{"compound": "RuRh2Co", "space_group": "P4/mmm", "system": "neutral Rh vacancy, 32-atom cell, from the pure elements", "method": "optB86b-vdW", "remark": "doubtful: it includes the strain energy of another functional's geometry", "energy of formation [eV]": 2.63}
{"compound": "IrZr6Sb2", "space_group": "P31m", "system": "neutral zirconium on the antimony site, vs. pure elements, 27 atoms/cell", "method": "HSE06", "remark": "doubtful: it includes the strain energy of another functional's geometry", "energy of formation [eV]": 3.45}